Calculated properties

tetragonal TaRh6In5 (No. 123) was studied in r2SCAN, where its net magnetic moment μ equals 0.0 μB/atom.